{"compound": "Y5BSe4", "space_group": "I4/m", "method": "DFT-HSE06", "theoretical band gap [eV]": 0.00}
{"compound": "monoclinic C10H16N6O6", "space_group": "P21/c", "method": "r2SCAN+rVV10", "theoretical band gap [eV]": 4.03}